DFT results

## Zr2CuSn (space group P4/mmm)
DFT-PBEsol results
lowest zone-centre optic mode frequency (negative when imaginary): 86.46 cm⁻¹